DFT results

vdW-DF-C09 run on BaZn2InSn, (100) film, about 9 Å thick (on the ordered crystal's own axes), with Ag for the outermost In finished: work function φ = 2.87 eV
r2SCAN+rVV10 run on BaPb2C2O6F2 (R-3m), two-dimensional crystal, 2-layer finished: VBM depth below vacuum = 5.52 eV
HSE06 run on Ag2CdGeS4 (I-42m), neutral Va_{Cd}, 32-atom cell, chemical potentials of the pure elements (remark: doubtful: it includes the strain energy of another functional's geometry) finished: energy of formation = 3.85 eV
r²SCAN run on ordered Hg0.2Zn0.8Te (Imm2), (0 1 0) facet, film thickness 10.9 Å finished: EA = 3.67 eV
r²SCAN run on ScRhNi2B (P4/mmm) finished: lattice parameter a = 3.900 Å, cell length c = 4.066 Å
PBEsol run on Cs2AgIrCl6 (Fm-3m), (1 1 0) facet, film thickness 14.2 Å finished: VBM depth below vacuum = 5.39 eV
AM05 run on Ca5Pt2 (C2/c) finished: calculated band gap = 0.00 eV
r²SCAN run on Sc5PtPd2 (Fmmm) finished: lattice parameter a = 9.591 Å, lattice parameter b = 9.591 Å, cell length c = 13.91 Å
r²SCAN run on chalcopyrite ZnGeAs2, Be_{Zn}, on 1 of 8 sublattice sites finished: lattice parameter a = 5.646 Å, cell length c = 11.15 Å, mean distance between the dopant and its 4 nearest neighbours = 2.315 Å, per-atom volume change ΔV/V_0 = -1.501 %
r2SCAN+D3(BJ)-ATM run on Fr2ThI6 (P-3m1), (0001) facet, film thickness 13.7 Å finished: specific surface energy = 0.10 J/m²
r²SCAN run on ordered Co2AlSi1.5Ge0.5 (Cm) finished: volume per atom = 12.3 A^3/atom
vdW-DF-C09 run on MoInO4 (Cmmm) finished: magnetic moment = 0.17 μB per atom
PBEsol run on Ni2CuAl3 (P4/mmm), Pd_{Cu}, on 1 of 4 sublattice sites finished: density of electronic states g(E) within roughly 0.4 eV on either side of the Fermi level = 0.317 states/eV per atom
PBEsol run on L12 VPt3, Nb_{V}, on 1 of 8 sublattice sites finished: density of electronic states g(E) within roughly 0.4 eV on either side of the Fermi level = 0.984 states/eV per atom, spin polarization near E_F = 67.10 %, net spin magnetization integrated over the cell = 9.823 μB, max. atomic spin moment m_s = 1.550 μB
mBEEF run on ZnWN2 (P63/mmc), (11-20) facet, film thickness 7.2 Å finished: VBM depth below vacuum = 3.96 eV
PBEsol run on Sc2MnC2 (C2/m) finished: bulk modulus B = 144 GPa